InSn5 (Cmmm) / r²SCAN / reflectance at 450 nm: 87 % / reflectance at 550 nm: 87 % / reflectance at 633 nm: 84 % / reflectance at 650 nm: 83 %
Al1 Cu2 Y1 (No. 194) / r²SCAN / reflectance at 450 nm: 39 % / reflectance at 550 nm: 55 % / reflectance at 633 nm: 55 % / reflectance at 650 nm: 54 %
B4 Hf1 V3 (No. 25) / r²SCAN / reflectance at 450 nm: 48 % / reflectance at 550 nm: 48 % / reflectance at 633 nm: 52 % / reflectance at 650 nm: 52 %
Ca2Ga3Al2 (C2/m) / r²SCAN / reflectance at 450 nm: 61 % / reflectance at 550 nm: 62 % / reflectance at 633 nm: 62 % / reflectance at 650 nm: 63 %
B2 Ir1 Mo2 (No. 71) / r²SCAN / reflectance at 450 nm: 57 % / reflectance at 550 nm: 61 % / reflectance at 633 nm: 61 % / reflectance at 650 nm: 61 %
antiperovskite Tb3InN / r²SCAN / reflectance at 450 nm: 52 % / reflectance at 550 nm: 58 % / reflectance at 633 nm: 59 % / reflectance at 650 nm: 58 %
La6As5F (C2/m) / r2SCAN+rVV10 / reflectance at 450 nm: 30 % / reflectance at 550 nm: 31 % / reflectance at 633 nm: 29 % / reflectance at 650 nm: 29 %
Ce2 In8 Ir1 (No. 123) / r²SCAN / reflectance at 450 nm: 55 % / reflectance at 550 nm: 59 % / reflectance at 633 nm: 60 % / reflectance at 650 nm: 60 %
Al1 Cu3 Sr4 (No. 25) / r²SCAN / reflectance at 450 nm: 49 % / reflectance at 550 nm: 62 % / reflectance at 633 nm: 61 % / reflectance at 650 nm: 61 %
As2 P1 Sn2 Sr2 (No. 12) / r2SCAN+rVV10 / reflectance at 450 nm: 38 % / reflectance at 550 nm: 36 % / reflectance at 633 nm: 34 % / reflectance at 650 nm: 34 %
Al4 Ca1 Rh1 Si2 (No. 123) / r²SCAN / reflectance at 450 nm: 51 % / reflectance at 550 nm: 51 % / reflectance at 633 nm: 51 % / reflectance at 650 nm: 51 %
Pd1 Si1 Sr1 Zn2 (No. 44) / r²SCAN / reflectance at 450 nm: 56 % / reflectance at 550 nm: 60 % / reflectance at 633 nm: 59 % / reflectance at 650 nm: 59 %